When Lu5Ga3O [I4/mcm] is calculated with r2SCAN, the Lu 5d projected DOS at the Fermi level (states/eV per Lu atom) is 0.17, the Lu 4f projected DOS at the Fermi level (states/eV per Lu atom) is 0.001, the Ga 4s projected DOS at the Fermi level (states/eV per Ga atom) is 0.003, the Ga 4p projected DOS at the Fermi level (states/eV per Ga atom) is 0.073 and the O 2p projected DOS at the Fermi level (states/eV per O atom) is 0.019.

We ran r2SCAN on Ag3Zn2Ga6 [R-3m] and found that its Ag 4d projected DOS at the Fermi level (states/eV per Ag atom) is 0.065, its Zn 3d projected DOS at the Fermi level (states/eV per Zn atom) is 0.010, its Ga 4s projected DOS at the Fermi level (states/eV per Ga atom) is 0.10 and its Ga 4p projected DOS at the Fermi level (states/eV per Ga atom) is 0.32.

When Zr5Zn4Ga [P4/mmm] is calculated with r2SCAN, the Zr 4d projected DOS at the Fermi level (states/eV per Zr atom) is 0.81, the Zn 3d projected DOS at the Fermi level (states/eV per Zn atom) is 0.010, the Ga 4s projected DOS at the Fermi level (states/eV per Ga atom) is 0.042 and the Ga 4p projected DOS at the Fermi level (states/eV per Ga atom) is 0.15.

When Sb2Se [P21/m] is calculated with r²SCAN+rVV10, the Sb 5s projected DOS at the Fermi level (states/eV per Sb atom) is 0.009, the Sb 5p projected DOS at the Fermi level (states/eV per Sb atom) is 0.037 and the Se 4p projected DOS at the Fermi level (states/eV per Se atom) is 0.023.

We ran r2SCAN on YbFe2Ge2 [I4/mmm] and found that its Yb 5d projected DOS at the Fermi level (states/eV per Yb atom) is 0.38, its Yb 4f projected DOS at the Fermi level (states/eV per Yb atom) is 1.71, its Fe 3d projected DOS at the Fermi level (states/eV per Fe atom) is 0.92, its Ge 4s projected DOS at the Fermi level (states/eV per Ge atom) is 0.019 and its Ge 4p projected DOS at the Fermi level (states/eV per Ge atom) is 0.30.

When Sc3As2 [P4/m] is calculated with r2SCAN, the Sc 3d projected DOS at the Fermi level (states/eV per Sc atom) is 0.99, the As 4s projected DOS at the Fermi level (states/eV per As atom) is 0.005 and the As 4p projected DOS at the Fermi level (states/eV per As atom) is 0.054.

We ran r2SCAN on Gd3Os [Pnma] and found that its Gd 5d projected DOS at the Fermi level (states/eV per Gd atom) is 0.63, its Gd 4f projected DOS at the Fermi level (states/eV per Gd atom) is 0.028 and its Os 5d projected DOS at the Fermi level (states/eV per Os atom) is 0.28.

When Sc4CoPt3 [Pmmm] is calculated with r2SCAN, the Sc 3d projected DOS at the Fermi level (states/eV per Sc atom) is 0.28, the Co 3d projected DOS at the Fermi level (states/eV per Co atom) is 0.092 and the Pt 5d projected DOS at the Fermi level (states/eV per Pt atom) is 0.14.